According to rev-vdW-DF2, rhombohedral Zn4P3 (space group R-3m) has an E_f of 0.11 eV per atom.
At the DFT (LDA) level, hexagonal WMoSe4 (space group P-6m2) shows an atomic volume of 19.4 Å3/atom.